DFT results

formula  system  theory  remark  result
decomposition of adsorbed CH₃C(CH)O to adsorbed CH₃CO and adsorbed CH on the Pt(111) surface  -  rev-vdW-DF2  this method missed its lab check  energy barrier for the surface reaction from the adsorbed initial state 0.81 eV
zinc blende AlN with B on 8.33% of the cation sites and La on 8.33% of the cation sites  stress-free, one quasi-random Al40B4La4N48 cell  HSE06 on r2SCAN+rVV10 geometries  not checked against measurements  energy referenced to the wurtzite polymorph 57.1 meV per formula unit